## ThBeSi [No. 194]
phonons alone in r²SCAN, at 300 K results
r2SCAN electron mean free path at room temperature: 27.3 nm

## lanthanum monoiodide [No. 166]
phonons alone in r²SCAN, at 300 K results
r2SCAN electron mean free path at room temperature: 7.4 nm

## PbThTe [P4/nmm]
phonons alone in r²SCAN, at 300 K results
r2SCAN electron mean free path at room temperature: 19.1 nm

## RhAuBi2 [P-3m1]
phonons alone in r²SCAN, at 300 K results
r2SCAN electron mean free path at room temperature: 5.4 nm